DFT results

Crystal; Space group; Theory; Result
CsPb3Br7; C2/m; r2SCAN+rVV10; "electron effective mass along an axis tilted 2 degrees from [101] 0.25 m₀; electron effective mass along b 0.35 m₀; electron effective mass along an axis tilted 16 degrees from [10−1] 5.7 m₀"
C5H13N3O5; P21; r2SCAN+rVV10; "conduction-band effective mass along a 4.0 m₀; electron effective mass along b 9.7 m₀"
Na3BiPu2S6; C2/m; r2SCAN; "conduction-band effective mass along a 9.4 m₀; electron effective mass along b 22 m₀"
ZnMnTi(PO4)3; Cc; r2SCAN+U; "conduction-band effective mass 3° off the bc-plane normal 0.94 m₀; electron effective mass along b 7.1 m₀; electron effective mass at 3° from the c axis 9.3 m₀"
Sr2MgWN4; Pmmn; r2SCAN; "conduction-band effective mass along a 0.63 m₀; electron effective mass along b 1.2 m₀; electron m* (∥ c) 3.2 m₀"
Cs3(SeO4)F; I4/mcm; r2SCAN; "me* (∥ ab) 0.58 m₀; electron m* (∥ c) 0.52 m₀"
C13H19NO3; P-1; r2SCAN+rVV10; "effective mass mn* for electrons 9° away from the a axis 1.8 m₀; effective electron mass at 11° to the b* axis 5.5 m₀"
CeOCl; P4/nmm; r2SCAN+U; "me* (∥ ab) 1.4 m₀; electron m* (∥ c) 2.9 m₀"
Rb2YNpTe4; P2/m; r2SCAN+rVV10; "electron effective mass along b 0.53 m₀; conduction-band effective mass along a 0.55 m₀; me* (⊥ ab) 0.78 m₀"
Sr5Mo2P7; P-1; r2SCAN+rVV10; "effective electron mass at 16° to the b* axis 0.85 m₀; electron effective mass at 17° from the c axis 1.1 m₀; conduction-band effective mass 8° off the bc-plane normal 2.1 m₀"
AuAlTe2; I-42m; r2SCAN+rVV10; "me* (∥ ab) 0.25 m₀; electron m* (∥ c) 0.86 m₀"
CdIn6Br8; R-3; r2SCAN+rVV10; "me* (∥ ab) 0.49 m₀; electron m* (∥ c) 0.51 m₀"
C6H16Br4Cu2N2; P21/c; r2SCAN+rVV10; "electron effective mass along b 0.64 m₀; conduction-band effective mass along the [10−1] axis 0.65 m₀; electron effective mass along an axis tilted 24 degrees from [101] 1.2 m₀"
LiCa2IO6; R-3; r2SCAN; "me* (∥ ab) 1.2 m₀; electron m* (∥ c) 0.69 m₀"
BaThN2; P63/mmc; r2SCAN; "me* (∥ ab) 0.53 m₀; electron m* (∥ c) 0.36 m₀"
Cs4Pr3BiS8; R-3m; r2SCAN+rVV10; "me* (∥ ab) 0.57 m₀; electron m* (∥ c) 0.65 m₀"